First-principles data

HSE06 on r²SCAN geometries predicts that a Zn atom (bonded to 5 O at 1.93 to 2.25 Å) in amorphous InGaZnO4 (defect-free, quenched sample 1) (remark: such values missed their lab check; a learned potential made the glass) has a C_Q(⁶⁷Zn) of -20.8 MHz.
LAK on r²SCAN geometries predicts that a Zn atom (bonded to 4 O at 1.91 to 2.14 Å) in amorphous mixed oxide of indium, gallium and zinc in the atomic proportions 1:1:2 (pristine, quenched model 2) (remark: such values missed their lab check; a learned potential made the glass) has a C_Q(⁶⁷Zn) of -19.5 MHz.
r²SCAN gives a Zn atom (bonded to 5 O; to 4 O without the defect; 2.54 Å from the defect) at interstitial H (charge -1; as a hydroxyl; nearest metals Zn at 2.4 Å, Zn at 2.5 Å, Zn at 2.5 Å, Ga at 2.7 Å and In at 2.8 Å) in amorphous In-Ga-Zn oxide (In:Ga:Zn = 5:1:6) (remark: such values missed their lab check; a learned potential made the glass; it may ionize in a larger cell; metals trap two of the electrons, and in HSE06 such forms are almost never as stable as charge +1; includes a lasting rearrangement of the glass; the sign means little, as η is near 1) a C_Q(⁶⁷Zn) of -19.1 MHz and an electric field gradient asymmetry parameter of 0.98.
r²SCAN predicts that a Zn atom (bonded to 4 O at 1.89 to 2.45 Å) in amorphous Ga-Zn oxide (Ga:Zn = 1:2) (defect-free, quenched sample 1) (remark: such values missed their lab check; a learned potential made the glass) has a C_Q(⁶⁷Zn) of 36.8 MHz and an electric field gradient asymmetry parameter of 0.74.
LAK on r²SCAN geometries predicts that a Zn atom (bonded to 4 O; to 5 O without the defect; 2.62 Å from the defect) at interstitial H (charge -1; as a hydroxyl; nearest metals Zn at 2.2 Å, In at 2.4 Å, Zn at 2.5 Å, In at 2.6 Å and Zn at 2.6 Å) in amorphous In-Zn-O with In:Zn = 1:3 (remark: such values missed their lab check; a learned potential made the glass; it may ionize in a larger cell; metals trap two of the electrons, and in HSE06 such forms are almost never as stable as charge +1; includes a lasting rearrangement of the glass) has a C_Q(⁶⁷Zn) of -11.0 MHz.
LAK on r²SCAN geometries gives a Zn atom (bonded to 4 O; 3.41 Å from the defect) at an O vacancy holding one H (charge +1; as H on metal; the missing O was bonded to 2 In and 1 Zn; nearest metals Zn at 1.9 Å, In at 1.9 Å, In at 2.1 Å, Zn at 3.4 Å and Zn at 3.5 Å) in amorphous In-Zn-O with In:Zn = 1:1 (remark: such values missed their lab check; a learned potential made the glass) a C_Q(⁶⁷Zn) of 20.2 MHz.
HSE06 on r²SCAN geometries gives a Zn atom (bonded to 4 O; 3.62 Å from the defect) at interstitial H (charge +1; as a hydroxyl; nearest metals Ga at 2.4 Å, Zn at 2.6 Å, In at 2.6 Å, Ga at 3.1 Å and Ga at 3.5 Å) in amorphous mixed oxide of indium, gallium and zinc in the atomic proportions 1:1:4 (remark: such values missed their lab check; a learned potential made the glass) a C_Q(⁶⁷Zn) of 21.7 MHz.
r²SCAN with semicore states predicts that a Zn atom (bonded to 4 O at 1.93 to 2.00 Å) in amorphous mixed oxide of indium, gallium and zinc in the atomic proportions 2:1:2 (pristine, quenched model 2) (remark: such values missed their lab check; a learned potential made the glass) has a C_Q(⁶⁷Zn) of -8.8 MHz.
r²SCAN predicts that a Zn atom (bonded to 5 O; to 4 O without the defect; 2.44 Å from the defect) at interstitial H (charge -1; as a hydroxyl; nearest metals Ga at 2.2 Å, Ga at 2.4 Å, Zn at 2.4 Å, Zn at 2.6 Å and Zn at 2.7 Å) in amorphous Ga-Zn-O with Ga:Zn = 1:1 (remark: such values missed their lab check; a learned potential made the glass; metals trap two of the electrons, and in HSE06 such forms are almost never as stable as charge +1; includes a lasting rearrangement of the glass) has a C_Q(⁶⁷Zn) of 18.5 MHz and an electric field gradient asymmetry parameter of 0.88.
HSE06 on r²SCAN geometries predicts that a Zn atom (bonded to 4 O at 1.89 to 2.07 Å) in amorphous mixed oxide of indium, gallium and zinc in the atomic proportions 1:3:6 (pristine, quenched model 2) (remark: such values missed their lab check; a learned potential made the glass) has a C_Q(⁶⁷Zn) of 25.8 MHz.
HSE06 on r²SCAN geometries gives a Zn atom (bonded to 4 O; to 5 O without the defect; 3.32 Å from the defect) at an O vacancy holding one H (charge +1; as H on metal; the missing O was bonded to 3 In and 1 Zn; nearest metals Zn at 2.2 Å, In at 2.2 Å, In at 2.3 Å, In at 2.3 Å and Zn at 3.4 Å) in amorphous In-Zn-O with In:Zn = 2:1 (remark: such values missed their lab check; a learned potential made the glass; the sign means little, as η is near 1) a C_Q(⁶⁷Zn) of 14.9 MHz.
LAK on r²SCAN geometries gives a Zn atom (bonded to 3 O at 1.86 to 1.98 Å) in amorphous Ga-Zn-O with Ga:Zn = 2:1 (pristine, quenched model 1) (remark: such values missed their lab check; a learned potential made the glass) a C_Q(⁶⁷Zn) of 46.5 MHz.
r²SCAN predicts that a Zn atom (bonded to 5 O at 1.95 to 2.32 Å) in amorphous mixed oxide of indium, gallium and zinc in the atomic proportions 1:3:2 (pristine, quenched model 4) (remark: such values missed their lab check; a learned potential made the glass) has a C_Q(⁶⁷Zn) of 21.9 MHz and an electric field gradient asymmetry parameter of 0.69.
r²SCAN predicts that a Zn atom (bonded to 5 O; 3.62 Å from the defect) at interstitial H (charge -1; as a hydroxyl; nearest metals In at 2.4 Å, In at 2.6 Å, In at 2.6 Å, Ga at 2.7 Å and In at 3.0 Å) in amorphous In-Ga-Zn oxide (In:Ga:Zn = 5:1:3) (remark: such values missed their lab check; a learned potential made the glass; the structure isn't a minimum in HSE06; it may ionize in a larger cell; metals trap two of the electrons, and in HSE06 such forms are almost never as stable as charge +1) has a C_Q(⁶⁷Zn) of 19.9 MHz and an electric field gradient asymmetry parameter of 0.26.
r²SCAN gives a Zn atom (bonded to 4 O at 1.90 to 2.18 Å) in amorphous In-Ga-Zn oxide (In:Ga:Zn = 1:2:1) (defect-free, quenched sample 1) (remark: such values missed their lab check; a learned potential made the glass; the sign means little, as η is near 1) a C_Q(⁶⁷Zn) of 28.9 MHz and an electric field gradient asymmetry parameter of 0.95.
LAK on r²SCAN geometries predicts that a Zn atom (bonded to 4 O; 3.76 Å from the defect) at interstitial H (charge +1; as a hydroxyl; nearest metals Ga at 2.4 Å, In at 2.7 Å, Ga at 2.8 Å, In at 2.8 Å and In at 2.8 Å) in amorphous mixed oxide of indium, gallium and zinc in the atomic proportions 4:2:3 (remark: such values missed their lab check; a learned potential made the glass) has a C_Q(⁶⁷Zn) of -22.5 MHz.